Calculated properties

Crystal	Symmetry	Case	Theory	Remark	Result
low-cristobalite SiO<sub>2</sub>(101) (single-silanol coverage: 4.9 nm⁻²)	-	gain peak (mostly the antisymmetric deformation of CH3 bonded to C) in the infrared difference spectrum (after less before, reacting groups only, field normal to the surface, 20 cm-1 line width) of the step O-H* + Hf(MeCp)2Me(OMe) → O-Hf(MeCp)Me(OMe)* + MeCpH, 1.6 nm² cell	r²SCAN+rVV10	such values missed their lab check in r2SCAN+rVV10; the product may have lower forms	vibrational frequency in the harmonic approximation 1474 cm-1
yttrium- and silicon-doped Pca2_1 ZrO<sub>2</sub> with the two dopants on 12.5% and 6.25% of the cation sites respectively and 3.12% of the O sites vacant for charge compensation	-	stress-free, one quasi-random Zr26Y4Si2O62 cell, single domain, axis 1 the long one and 3 along the polarization as counted from fluorite	r2SCAN	not checked against measurements	C<sub>11</sub> 298 GPa; C<sub>22</sub> 351 GPa; C<sub>33</sub> 344 GPa; C<sub>23</sub> 115 GPa; C<sub>13</sub> 98 GPa; C<sub>12</sub> 117 GPa
a-InZnO (In:Zn = 1:5)	-	O atom (bonded to 2 In and 2 Zn; 3.30 Å from the defect) at an O vacancy holding two H (charge +2; as one H on metal and a hydroxyl; the missing O was bonded to 2 In and 2 Zn; nearest metals Zn at 1.8 Å, In at 2.4 Å, In at 2.4 Å, Zn at 2.8 Å and Zn at 3.6 Å)	LAK on r²SCAN geometries	such values missed their lab check; a learned potential made the glass	¹⁷O C_Q 4.03 MHz
CH<sub>3</sub>CH<sub>2</sub>OH(ads) → CH<sub>2</sub>CH<sub>2</sub>OH(ads) + H(ads) on Ru(0001) at a CH<sub>2</sub>CHCHCH<sub>2</sub> precoverage of 2.0 nm⁻²	-	1.02 nm² cell	rev-vdW-DF2	this method missed its lab check on clean surfaces' barriers	activation barrier relative to the adsorbed reactant 0.80 eV; reverse activation barrier from the separately adsorbed products 0.95 eV
bare a-Al<sub>2</sub>O<sub>3</sub>	-	C atom (in C5H7O2; bonded to H and 2 C) of reacted acetylacetone (enol) (split into C5H7O2 (on Al) and H (on O)), coverage 0.90 per nm²	r²SCAN on r²SCAN+rVV10 geometries	one small patch, and a learned potential made the glass; other products may be lower	Bader atomic charge q(C) in the electronic ground state 0.04 e; Bader charge of C with the core hole (hole charge included) -1.24 e; extra electrons in the adsorbate's Bader volumes with the core hole relative to the ground state (overestimate of charge transfer) 0.08
BN (boron nitride)	F-43m, No. 216	copper substituting for boron, net spin 2 μB at charge 0 and 1 μB at charge -1, in a metastable form at charge 0	HSE06	such energies were too low in their lab check	vertical PL energy, conduction band electron captured by the defect at q = 0 3.52 eV; vertical photoionisation energy for electron release from charge state -1 4.31 eV; classical (Franck-Condon) emission energy for radiative hole capture at charge -1 1.48 eV; vertical hole photoionization energy of the defect in charge state 0 2.27 eV
the aqueous cleavage of the Si-C bond of SiF3-CF3 (a cluster model of a low-k film, as made or after a plasma) by HF	-	3 further explicit waters, etchant at 1 mol/L, associative path	ωB97M-V/C-PCM//B3LYP-D4	this method missed its lab check	G<sub>rel</sub> of the reactant complex (RC) at 25 °C, with the infinitely separated reactants set to zero 39.9 kJ/mol; Gibbs free energy of the intermediate (adduct) relative to the separated reactants at 25 °C -33.0 kJ/mol; free-energy barrier height of TS2 vs. free reactants (Si–O made, Si–C broken, H transferred), 25 °C 74.3 kJ/mol; ΔG of the product complex vs. separated reactants (25 °C) -136.3 kJ/mol
beta-Si<sub>3</sub>N<sub>4</sub> (0001) (clean surface)	-	intact adsorbed trisilylamine, coverage 0.67 per nm²	r²SCAN on r²SCAN+rVV10 geometries	the surface is metastable, as it has a lower form; at best metastable, as a reacted form is lower	adsorption-induced vacuum level shift ΔE<sub>vac</sub> (relative to the surface without adsorbate) -0.99 eV
the reaction SiF3N(CH3)2* → SiF2N(CH3)2* + F* on Si/Ti-terminated C54-TiSi2(131) (axes a < b < c)	-	-	harmonic transition-state theory on r²SCAN+rVV10//rev-vdW-DF2	the same calculation in rev-vdW-DF2 missed its lab check on barriers; DFT didn't follow the whole path	lg(k<sub>fwd</sub>/s⁻¹) at 200 °C 9.7; lg(k<sub>fwd</sub>/s⁻¹) at 300 °C 10.1; lg(k<sub>fwd</sub>/s⁻¹) at 400 °C 10.4; log10 of the backward rate constant in site⁻¹ s⁻¹ at 300 °C and unit coverages -3.0; log10 of the reactive uptake coefficient per gas-surface collision at T = 300 °C 0.0
MgZn<sub>3</sub>Se<sub>4</sub>	P-43m, No. 215	ruthenium interstitial, an ordered alloy	r2SCAN	-	ruthenium Bader net charge at a total defect charge of +2 0.35 e; ruthenium Bader net charge at a total defect charge of +1 0.17 e; ruthenium Bader net charge at a total defect charge of 0 -0.01 e
cubic boron arsenide	F-43m, No. 216	antisite arsenic on the boron sublattice adjacent to silicon substituting for boron, in its lowest form at each charge	DD-r²SCAN	not checked against measurements	Ω<sub>rel</sub> at q = 0 30.4 Å^3; lower bound over defect orientations of the formation energy change per unit tensile biaxial strain in the (001) plane, defect charge 0 -466 meV/%; upper bound over defect orientations of the formation energy change per unit tensile biaxial strain in the (001) plane, defect charge 0 -338 meV/%; strain derivative of the defect formation energy for uniaxial stress along [110] (tensile strain positive), charge state 0, minimum over defect orientations -238 meV/%; maximum ∂E<sub>form</sub>/∂ε over orientations, uniaxial tension along [110] with lateral relaxation, charge state 0 -122 meV/%
the intermediate in the aqueous cleavage of the Si-O bond of Si(OH)3-OH by OH⁻	-	1 further explicit water, etchant at 1 mol/L, associative path; at this point: adduct	ωB97M-V/SMD//B3LYP-D4	-	Wiberg index of the scissile Si–O bond to the leaving group 0.53; IAO partial charge of the central Si 1.86 e; IAO-derived partial atomic charge on the O being displaced -0.92 e